Q: What does HSE06 ΔSCF on r2SCAN+rVV10 geometries give for a C atom (in a molecule with no bond to the surface; bonded to N and 3 C) of intact adsorbed tBuNHNH2 on α-cristobalite SiO2(101) with 4.9 single silanols per nm² (coverage 0.61 per nm²) (remark: not checked against measurements)?
A: The core-level C 1s binding-energy shift (relative to C bonded to N and 3 C in gaseous tBuNHNH2) is 0.82 eV.